First-principles data

Task: estimate the DFT (r2SCAN) result for V4Mo3Al in Im-3m.
Answer: atomic volume 14 Å³ per atom